Computed values

1. amorphous oxide of In and Ga in the atomic ratio 1:2, In atom (with a share of the trapped electrons; neighbours O at 2.08, 2.12 and 2.17 Å; nearest metal Ga at 2.51 Å; 5.37 Å from the defect) at an O vacancy holding one H (charge -1; as H on metal; the missing O was bonded to 3 Ga; nearest metals Ga at 1.6 Å, Ga at 2.1 Å, Ga at 2.9 Å, In at 3.1 Å and In at 3.4 Å): r²SCAN (remark: a learned potential made the glass; metals trap two of the electrons, and in HSE06 such forms are almost never as stable as charge +1; includes a lasting rearrangement of the glass) increase in s-electron count within the atomic sphere relative to the same atom without the defect 0.20